{"formula": "tetragonal Ba₈La", "sg": "I4/mmm, no. 139", "xc": "DFT-HSE06", "density of states within about 0.2 eV of the Fermi level [states/eV per atom]": 1.395}
{"formula": "Co2N", "sg": "Pnnm", "case": "(100) surface, 8.4 Å film", "xc": "DFT-HSE06", "density of states within about 0.2 eV of the Fermi level [states/eV per atom]": 0.296}
{"formula": "Ti2NiAl", "sg": "I4/mmm", "case": "(100) surface, 4.1 Å film", "xc": "DFT-HSE06", "density of states within about 0.2 eV of the Fermi level [states/eV per atom]": 0.678}
{"formula": "CsCl-type thorium monoselenide", "case": "(1 1 0) facet, 5.1 Å film", "xc": "DFT-HSE06", "remark": "doubtful", "density of states within about 0.2 eV of the Fermi level [states/eV per atom]": 0.567}
{"formula": "orthorhombic TaNi₅", "sg": "Cmmm, no. 65", "xc": "DFT-PBEsol", "density of states within about 0.2 eV of the Fermi level [states/eV per atom]": 0.806, "shear modulus (Hill average) [GPa]": 101.5, "Young's modulus (Hill average) [GPa]": 266.5, "Poisson's ratio (Hill average)": 0.313, "longitudinal speed of sound in a polycrystal [km/s]": 5.687, "transverse speed of sound in a polycrystal [km/s]": 2.968}
{"formula": "Co2Ni3As2", "case": "(010) film, about 11 Å thick (on the ordered crystal's own axes)", "xc": "DFT-PBEsol", "density of states within about 0.2 eV of the Fermi level [states/eV per atom]": 1.003, "spin polarisation near the Fermi level [%]": -29.80, "largest spin moment on one atom [μB]": 1.348}
{"formula": "orthorhombic HfNiGe", "sg": "Pnma, no. 62", "case": "(0 1 0) facet, 9.6 Å film", "xc": "r²SCAN+rVV10", "density of states within about 0.2 eV of the Fermi level [states/eV per atom]": 0.635}
{"formula": "orthorhombic YbPdZn", "sg": "Pnma, no. 62", "case": "(0 0 1) facet, 7.8 Å film", "xc": "DFT-PBEsol", "remark": "doubtful: the average over energy may be far from the value at the Fermi level itself, and can even change the other way", "density of states within about 0.2 eV of the Fermi level [states/eV per atom]": 2.546}
{"formula": "rhombohedral BaPdZnAl", "sg": "R3m, no. 160", "case": "(11-20) facet, 8.7 Å film", "xc": "DFT-r2SCAN", "remark": "doubtful", "density of states within about 0.2 eV of the Fermi level [states/eV per atom]": 0.707}
{"formula": "monoclinic Pt₂Ni₈Ga", "sg": "C2/m, no. 12", "case": "(1 1 0) facet, 10.4 Å film", "xc": "DFT-HSE06", "density of states within about 0.2 eV of the Fermi level [states/eV per atom]": 0.242, "spin polarisation near the Fermi level [%]": -7.15, "largest spin moment on one atom [μB]": 1.105}
{"formula": "NbIr", "sg": "P4/mmm", "case": "(101) surface, 4.6 Å film", "xc": "HISS", "remark": "doubtful: the cells may differ in a second way, such as a distortion that only some of them made, so their differences needn't come from the stated change", "density of states within about 0.2 eV of the Fermi level [states/eV per atom]": 0.650}
{"formula": "monoclinic Mn₃Ga₂Al₂", "sg": "C2/m, no. 12", "case": "(1 0 0) facet, 12.1 Å film", "xc": "DFT-PBEsol", "density of states within about 0.2 eV of the Fermi level [states/eV per atom]": 0.624, "spin polarisation near the Fermi level [%]": -10.35, "largest spin moment on one atom [μB]": 3.046}
{"formula": "V3SiC", "sg": "Pnma", "case": "(001) surface, 22.2 Å film", "xc": "DFT-PBEsol", "density of states within about 0.2 eV of the Fermi level [states/eV per atom]": 0.713}
{"formula": "cubic Ti₂CrIr", "sg": "Fm-3m, no. 225", "case": "(1 1 0) facet, 6.4 Å film", "xc": "DFT-r2SCAN", "density of states within about 0.2 eV of the Fermi level [states/eV per atom]": 0.759, "spin polarisation near the Fermi level [%]": -19.79, "largest spin moment on one atom [μB]": 3.637}
{"formula": "tetragonal In₂SbSe", "sg": "P4/mmm, no. 123", "case": "(1 1 0) facet, 8.9 Å film", "xc": "DFT-HSE06", "remark": "doubtful", "density of states within about 0.2 eV of the Fermi level [states/eV per atom]": 0.201}
{"formula": "orthorhombic V₃Cu", "sg": "Cmmm, no. 65", "case": "(0 1 0) facet, 7.8 Å film", "xc": "r²SCAN+D3(BJ)", "density of states within about 0.2 eV of the Fermi level [states/eV per atom]": 1.007}
{"formula": "rhombohedral Ag₂Cu₅", "sg": "R-3m, no. 166", "case": "(11-20) facet, 6.7 Å film", "xc": "DFT-HSE06", "remark": "doubtful", "density of states within about 0.2 eV of the Fermi level [states/eV per atom]": 0.266}
{"formula": "orthorhombic Rb₂PdPtO₄", "sg": "Amm2, no. 38", "case": "(0 1 0) facet, 9.7 Å film", "xc": "DFT-r2SCAN", "density of states within about 0.2 eV of the Fermi level [states/eV per atom]": 0.735}
{"formula": "tetragonal IrCo₂Al", "sg": "P4/mmm, no. 123", "case": "(1 1 0) facet, 3.7 Å film", "xc": "DFT-HSE06", "density of states within about 0.2 eV of the Fermi level [states/eV per atom]": 0.212, "spin polarisation near the Fermi level [%]": 15.64, "largest spin moment on one atom [μB]": 1.862}
{"formula": "cubic HfPo", "sg": "Fm-3m, no. 225", "case": "(0 0 1) facet, 11.9 Å film", "xc": "DFT-HSE06", "density of states within about 0.2 eV of the Fermi level [states/eV per atom]": 0.885}
{"formula": "Sm₂CN₂O₂", "case": "thin film exposing the (11-20) face, about 10 Å thick", "xc": "DFT-PBEsol", "density of states within about 0.2 eV of the Fermi level [states/eV per atom]": 1.887, "spin polarisation near the Fermi level [%]": 100, "largest spin moment on one atom [μB]": 4.950}
{"formula": "hexagonal LaRhP", "sg": "P6₃/mmc, no. 194", "case": "(11-20) facet, 6.1 Å film", "xc": "DFT-r2SCAN", "density of states within about 0.2 eV of the Fermi level [states/eV per atom]": 0.963}
{"formula": "tetragonal Zr₂MoAu", "sg": "P4/mmm, no. 123", "case": "(1 1 0) facet, 9.6 Å film", "xc": "DFT-r2SCAN", "density of states within about 0.2 eV of the Fermi level [states/eV per atom]": 0.835}
{"formula": "monoclinic In₂Cu₂Sn", "sg": "C2/c, no. 15", "case": "(0 0 1) facet, 5.7 Å film", "xc": "DFT-r2SCAN", "density of states within about 0.2 eV of the Fermi level [states/eV per atom]": 0.404}